compound & symmetry & case & functional & remark & result \\
\hline
SeOF2 & P1 & - & rVV10 & - & lattice constant b 4.417 Å; lattice constant c 4.853 Å; density 3.292 g/cm³; mean distance to the nearest neighbour 1.721 Å; shortest distance from O to its first shell of neighbours 1.617 Å; longest distance from O to its first shell of neighbours 1.617 Å \\
CsAsN2 & #227 & - & r2SCAN & doubtful: two programs disagree under PBEsol; without LO-TO splitting & top optical phonon 1107 cm⁻¹ \\
AgBSe2 & #122 & - & PET-MAD-S 1.6 (machine-learned potential) & - & volume 19.1 Å³ per atom \\
C38-type MnAlGe & - & (110) in-plane biaxial strain of -2% & MACE-MPA-0 (machine-learned potential) & without LO-TO splitting & top optical phonon 322 cm⁻¹ \\
InGaN2 & #122 & - & CHGNet 0.3.0 (machine-learned potential) & - & volume 13.7 Å³ per atom \\
Ta3Ru2In3 & #189 & - & SCAN+rVV10 & - & energy of formation -0.14 eV per atom \\
Cs2CdSnI6 & #225 & - & WC & - & hole mass (harmonic mean over directions) 0.427 m_e \\
Rh4Ni & #87 & - & MACE-MPA-0 (machine-learned potential) & - & energy of formation 0.01 eV per atom \\